DFT results

| compound | symmetry | system | method | result |
|---|---|---|---|---|
| monoclinic SrGeS2 | P21/m | temperature: 300 | GGA-PBEsol | largest principal value of the PBEsol BTE lattice thermal conductivity tensor at 300 K 6.44 W/m·K; κ_L along the lowest-κ_L direction (PBEsol, 300 K) 2.22 W/m·K; ratio of highest to lowest directional phonon thermal conductivity at 300 K calculated with PBEsol 2.9; PBEsol-BTE mean phonon thermal conductivity at 300 K neglecting phonon-isotope scattering 4.29 W/m·K; PBEsol-BTE average phonon linewidth normalized by frequency at 300 K 2.2 %; PBEsol BTE phonon MFP at 50% thermal conductivity accumulation at 300 K 29.3 nm |
| tetragonal WBa3O3N2 | I4cm | temperature: 300 | GGA-PBEsol | largest principal value of the PBEsol BTE lattice thermal conductivity tensor at 300 K 1.11 W/m·K; lattice thermal conductivity along the least conductive direction at 300 K (BTE, PBEsol) 1.08 W/m·K; ratio of κ_ph in the most conductive direction to that in the least conductive (300 K, Boltzmann equation, PBEsol) 1.02; PBEsol-BTE mean phonon thermal conductivity at 300 K neglecting phonon-isotope scattering 1.09 W/m·K; PBEsol-BTE average phonon linewidth normalized by frequency at 300 K 6.9 %; interband tunnelling share of κ_lat at 300 K (Boltzmann equation, PBEsol functional) 38 % |
| Na2Be2AsP | P-6m2 | temperature: 300 | GGA-PBEsol | largest principal value of the PBEsol BTE lattice thermal conductivity tensor at 300 K 12.81 W/m·K; PBEsol-BTE mean phonon thermal conductivity at 300 K neglecting phonon-isotope scattering 9.15 W/m·K; four-phonon scattering fraction for heat-carrying phonons at 300 K (BTE, PBEsol) 23 %; PBEsol BTE phonon MFP at 50% thermal conductivity accumulation at 300 K 19.2 nm |
| polar orthorhombic ZrO2 | - | temperature: 300 | GGA-PBEsol | largest principal value of the PBEsol BTE lattice thermal conductivity tensor at 300 K 10.41 W/m·K; κ_L along the lowest-κ_L direction (PBEsol, 300 K) 8.00 W/m·K; ratio of κ_ph in the most conductive direction to that in the least conductive (300 K, Boltzmann equation, PBEsol) 1.30; PBEsol-BTE mean phonon thermal conductivity at 300 K neglecting phonon-isotope scattering 9.29 W/m·K; PBEsol-BTE average phonon linewidth normalized by frequency at 300 K 1.8 %; PBEsol BTE phonon MFP at 50% thermal conductivity accumulation at 300 K 36.2 nm |
| orthorhombic CuNaO2 | Pnma | temperature: 300 | GGA-PBEsol | largest principal value of the PBEsol BTE lattice thermal conductivity tensor at 300 K 25.35 W/m·K; lattice thermal conductivity along the least conductive direction at 300 K (BTE, PBEsol) 2.81 W/m·K; ratio of κ_ph in the most conductive direction to that in the least conductive (300 K, Boltzmann equation, PBEsol) 9.04; PBEsol-BTE mean phonon thermal conductivity at 300 K neglecting phonon-isotope scattering 10.57 W/m·K; PBEsol-BTE average phonon linewidth normalized by frequency at 300 K 2.5 %; interband tunnelling share of κ_lat at 300 K (Boltzmann equation, PBEsol functional) 3 % |
| rhombohedral ordered Mg0.8Hg0.2O | R-3m | temperature: 300 | GGA-PBEsol | largest principal value of the PBEsol BTE lattice thermal conductivity tensor at 300 K 18.87 W/m·K; PBEsol-BTE mean phonon thermal conductivity at 300 K neglecting phonon-isotope scattering 15.49 W/m·K; four-phonon scattering fraction for heat-carrying phonons at 300 K (BTE, PBEsol) 10 %; PBEsol BTE phonon MFP at 50% thermal conductivity accumulation at 300 K 20.2 nm |